Computed values

Mg filling a single Rh vacancy 0.8 Å beneath the MnP-type RhSi(011) surface with Si termination, shortest axis b, longest axis c, magnesium relaxes out of the lattice site / rev-vdW-DF2 (remark: this method missed its lab check on pure metals) / Mg_Rh defect formation energy with chemical potentials from solid Mg and solid Rh 1.08 eV / energy change on moving the impurity to this site from an equivalent site 3.3 Å below the surface -0.58 eV
gaseous Hf(GeH3)Cl3⁻, doublet, anion of: trichloro(germyl)hafnium / ωB97X-D3(BJ) / zero-point vibrational energy (ZPVE) 0.684 eV / harmonic wavenumber of the lowest-frequency vibration 44 cm-1 / ω_max (harmonic) 2041 cm-1
monolayer MoS2 with an adsorbed Ta_5 cluster, minimum-energy configuration found, non-reacted with the surface / rev-vdW-DF2 (remark: the same calculation in r2SCAN+rVV10 missed its lab check; a much lower form may have been missed; rests on an intact structure that is metastable against reacting with the surface) / reaction energy for dissociation into adsorbed fragments of 3 and 2 atoms 4.81 eV
breaking of the silicon-silicon bond in Si(OH)3-SiH3 (a molecular model of silicon) by the OH⁻ ion in water, plus 4 explicit H2O, etchant conc. 1 M, proceeding associatively / PBE0-D3(BJ)/SMD//B3LYP-D4 (remark: this method missed its lab check) / Δ‡G at 25 °C (greatest increase from the reactants or any preceding local minimum) 59.1 kJ/mol / log10 of the pseudo-first-order Eyring rate constant per bond in s⁻¹ at 25 °C and 1 mol/L etchant 2.4
In and Gd co-doped wurtzite AlN (16.7% and 16.7% of cation sites, respectively), fully relaxed, single Al32In8Gd8N48 SQS, single domain / r2SCAN+rVV10 (remark: not checked against measurements) / stiffness matrix element C11 281 GPa / stiffness matrix element C12 130 GPa / stiffness matrix element C13 112 GPa / stiffness matrix element C33 282 GPa / stiffness matrix element C44 78 GPa
aqueous [HfCl3(OH)3]²⁻, octahedral, singlet / B3LYP-D4/C-PCM with no outer waters / max. harmonic vib. freq. 3829 cm-1
gaseous IrCl(PF3)2⁺, cation of: chlorobis(trifluorophosphine)iridium / ωB97M-V//ωB97X-D3(BJ) / 2S+1 (ground state) 2
hydroxylated (-111) surface of monoclinic ZrO2 with 4.5 bridging OH groups per nm², N atom (in C11H24HfN3; bonded to 2 C and Hf; N-C 1.43 to 1.44 Å, N-Hf 2.10 Å) of reacted HfCp(NMe2)3 (turned into C11H24HfN3 (with H from the slab, on O)), adsorbed at a surface density of 0.75 × 10¹⁴ per cm² / r2SCAN+rVV10 (remark: other products may be lower) / z coordinate relative to the highest non-hydrogen atom of the slab without adsorbate 2.1 Å
Cu atom inserted into amorphous ZrO2, charge state q = +1, arithmetic mean over cells / r2SCAN meta-GGA (remark: not checked against measurements; a learned potential made the glass) / migration barrier over 10 Å from the lowest-energy site 2.16 eV
adsorbate-free Cu (111) facet, Cl atom (bonded to 3 Cu of the surface; one of 3 alike) of the adsorbed product of the step MoCl3* → MoCl2* + Cl* (earlier: MoCl5 dissociates at its bond to Cl, then the fragment gives Cl to the face), adsorbed at a surface density of 1.14 × 10¹⁴ per cm² / r2SCAN+rVV10 (remark: the product may have lower forms) / length of the shortest bond from chlorine to surface copper 2.32 Å / largest Cl(adsorbate)–Cu(surface) bond distance 2.37 Å / z coordinate relative to the highest non-hydrogen atom of the slab without adsorbate 1.8 Å
B_Al in CuAl2(001) (θ phase, Al termination, depth 2.3 Å), B does not stay on-site when relaxed / r2SCAN+rVV10 on rescaled rev-vdW-DF2 geometries (remark: the same calculation in rev-vdW-DF2 missed its lab check on pure metals; metastable, as a structure with a displaced host atom lies lower) / B-on-Al defect formation energy E_f (chemical potentials: gas-phase BH3 − 3/2 H2 for B, elemental solid for Al) 1.06 eV
reaction SiF* + H* → HF* + Si* on Mo(321) / optB88-vdW//rev-vdW-DF2 (remark: not checked against measurements) / ΔE_r (each adsorbed species calculated separately) 1.47 eV
gas-phase dissociative ionization e⁻ + InCl2(NEt2) → InCl(NEt2) + Cl⁺ + 2 e⁻ / PBE0-D3(BJ)//ωB97X-D3(BJ) (remark: not checked against measurements) / thermochemical threshold E_th(0 K) 16.55 eV
O vacancy in amorphous In–Ga–Zn–O with a cation ratio In:Ga:Zn of 1:1:4 / HSE06 (relaxed in HSE06) (remark: a learned potential made the glass; not checked against measurements) / std. dev. over sites of the lowest single-hop barrier for the vacancy to move, charge +2 0.32 eV
reaction in which ClO⁻ in water oxidizes the silicon–silicon bond of the Si model cluster SiH(SiH3)2-SiH3, extra explicit H2O: 3, etchant: 1 mol/L, path: alternative to lowest found, mechanism: multistep oxidation / LC-ωPBE-D3(BJ)/SMD//B3LYP-D4 (remark: this method missed its lab check; the vibrations don't confirm a saddle) / Δ‡G at 25 °C (greatest increase from the reactants or any preceding local minimum) 77.9 kJ/mol
an O vacancy in amorphous InGaZnO4 (cooled at 270 K/ps), 168-atom sample no. 8, Fermi level at the conduction band minimum, against ½O2 / HSE06 (relaxed in HSE06) (remark: a learned potential made the glass; not checked against measurements) / lowest defect formation energy over all sites, charge state 0 2.40 eV
gas-phase dissociation HfEt(NMe2)2 → HfEt(NMe2) + NMe2 / PBE0-D3(BJ)//ωB97X-D3(BJ) (remark: not checked against measurements; the spin-orbit correction may lower a closed shell slightly too much) / energy required to break the bond at T = 0 K 3.88 eV
clean C54-TiSi2(001), reaction Hf(NMe2)4 → C8H23HfN4* + H* (by C-H scission; Hf(NMe2)4 = tetrakis(dimethylamido)hafnium) at a full inhibitor layer of butanal (bound by butanal → C4H7O* + H*; 3.8 per nm²), cell footprint 1.57 nm², gas pressure set to 10 Pa / transition-state theory on r2SCAN+rVV10 (remark: not checked against measurements; a product has no bond to the surface, and might desorb; an unconfirmed saddle; assumes that the H is carried off; the inhibitors move aside, over an unknown barrier; the slab has a lower form; with estimated vibrations) / log10 of the site-normalized net reaction rate in s⁻¹ at 150 °C, with competing channels neglected -8.5 / log10 of the site-normalized net reaction rate in s⁻¹ at 250 °C, with competing channels neglected -8.3 / log10 of the site-normalized net reaction rate in s⁻¹ at 350 °C, with competing channels neglected -8.1
Ti5Si3 in P63/mcm, dissolved Au, rich limits set by the pure elements or spontaneous vacancies, ignoring other compounds / optB86b-vdW on r2SCAN geometries (remark: not checked against measurements) / activation energy for interstitial diffusion at equilibrium under Ti-rich conditions, referenced to the most stable site 2.21 eV / activation energy for interstitial diffusion at equilibrium under Si-rich conditions, referenced to the most stable site 1.69 eV
BaIr2B2 in I4/mmm, r2SCAN structure / DFT (PBEsol) / ⟨v_F⟩ 5.50 ×10⁵ m/s
reaction Ni(cyclo[CCHCHCHCH])(Cp)* → Ni(Cp)* + cyclo[CCHCHCHCH]* on Ni/Si-terminated NiSi(111) / harmonic transition-state theory on r2SCAN+rVV10//rev-vdW-DF2 (remark: the same calculation in rev-vdW-DF2 missed its lab check on barriers; the saddle has no imaginary mode on a rigid slab) / log10 of the rate constant of the forward reaction in s⁻¹ at 200 °C 11.8 / log10 of the rate constant of the forward reaction in s⁻¹ at 300 °C 11.9 / log10 of the rate constant of the forward reaction in s⁻¹ at 400 °C 12.0 / log10 of the reverse rate coefficient in s⁻¹ per surface site at 300 °C, for unit coverages of the reacting species 6.4
MgO, Tc at the Mg position, lowest-energy configuration for each charge state / r2SCAN meta-GGA (remark: not checked against measurements) / Ω_rel at q = 0 3.2 Å3
amorphous In-Ga-Zn-O (In:Ga:Zn = 1:3:6), Zn atom (bonded to 5 O; 3.47 Å from the defect) at interstitial H (charge -1; as H on metal; nearest metals Zn at 1.7 Å, Zn at 1.7 Å, Ga at 2.6 Å, Zn at 2.7 Å and Ga at 3.0 Å) / r2SCAN meta-GGA (remark: such values missed their lab check; a learned potential made the glass; usually not the lowest form at this charge) / zinc-67 quadrupolar coupling C_Q -19.5 MHz / η (EFG) 0.89
the reaction NbBr5(g) + 7 SiH4(g) → NbSi2(s) + 5 SiH3Br(g) + 13/2 H2(g) / r2SCAN+rVV10//rev-vdW-DF2 (remark: this method missed its lab check, putting depositions too far uphill) / reaction energy from total electronic energies -2.01 eV / reaction Gibbs energy at 200 °C with all gaseous species at partial pressures of 1 bar -4.08 eV / reaction Gibbs energy at 300 °C with all gaseous species at partial pressures of 1 bar -4.48 eV / reaction Gibbs energy at 400 °C with all gaseous species at partial pressures of 1 bar -4.89 eV
Cr transport along the Σ7 symmetric tilt grain boundary of fcc Au (boundary plane (321), tilt axis [-111]) / r2SCAN meta-GGA (remark: this method missed its lab check; may depend on the cell's width) / migration energy of the Cr–vacancy pair on Au sites along [1-45] 0.61 eV / E_m^[-111] (Cr interstitial/interstitialcy) 0.59 eV / E_m^[1-45] (Cr interstitial/interstitialcy) 0.59 eV
the gas-phase ion-pair formation e⁻ + MoMe(CO)2 → MoMe(CO)⁻ + CO⁺ + e⁻ / CCSD(T)//ωB97X-D3(BJ) (remark: not checked against measurements; some of this molecule's thresholds have a large triples correction; a ground state's spin is unsure) / thermochemical threshold E_th(0 K) 14.68 eV
N-doped 4H-SiC (P6₃mc, 1.0×10²¹ cm⁻³, 2.08% of C sites substituted), dopants: neutral and periodic, site: quasi-cubic, neighbors: 4 Si, lattice: undoped r2SCAN, site symmetry: 3m, SOC: off / HSE06 on r2SCAN geometries (remark: not checked against measurements; another form is close in energy, and other methods may prefer it) / change in VBM energy due to doping, with the host atom cores as reference -0.045 eV / VBM spectral weight 98 % / N-projected weight of the valence-band edge 0.7 % / CBM shift upon doping, with host-core alignment -0.110 eV / spectral weight retained by the conduction band edge 99 % / nitrogen character of the conduction band edge 1.9 %
gas-phase dissociative electron attachment e⁻ + Zn(iPr) → Zn + iPr⁻ / ωB97M-V//ωB97X-D3(BJ) (remark: not checked against measurements) / thermochemical threshold E_th(0 K) 0.55 eV
the aqueous conversion of [BaCl(OH)(H2O)7] (distorted tricapped trigonal prismatic, singlet) to [BaCl(OH)(H2O)3] (trigonal bipyramidal, singlet), balanced by liquid water / r2SCAN-D4/SMD//B3LYP-D4 with no outer waters (remark: not checked against measurements) / standard-state Gibbs free energy change (25 °C) 19.9 kJ/mol
amorphous In-Ga-Zn-O (In:Ga:Zn = 2:1:1), O atom (neighbours In at 2.08 Å (which has 5 O), In at 2.13 Å (6 O), In at 2.16 Å (5 O); 2.86 Å from the defect) at an O vacancy (charge 0; the missing O was bonded to 2 In and 2 Zn; nearest metals Zn at 1.6 Å, Zn at 1.9 Å, In at 2.1 Å, In at 2.5 Å and Ga at 3.4 Å) / LAK ΔSCF on r2SCAN geometries (remark: not checked against measurements; a learned potential made the glass) / ΔE_B(O 1s) with respect to the pristine-film O average -0.18 eV
C_Si–H complex near the interface between SiO2 and the polar faces of 4H-SiC, 0.8 Å from the SiO2/4H-SiC(0001) Si-face interface (interface 1), on the 4H-SiC side / HISS (remark: one site in one model; one charge is only metastable; the passivant doesn't stay bonded at the defect; includes a wider rearrangement of the stack; its depth differs with its charge; the same calculation in HSE06 missed its lab check) / +2/+1 trap level above the valence band edge of 4H-SiC -0.51 eV
O2 molecule at an interstitial site in amorphous InGaZnO with an In:Ga:Zn ratio of 3:1:2, relative to O2 gas with E_F at the conduction band minimum, for a void-adjacent site whose q = 0 configuration is triplet O2 with neither O metal-bound / r2SCAN meta-GGA (remark: a learned potential made the glass; not checked against measurements, and a related check on crystals missed; without dispersion; one site in one model; in a larger cell the conduction band may take its electrons) / defect formation energy, q = -2 0.60 eV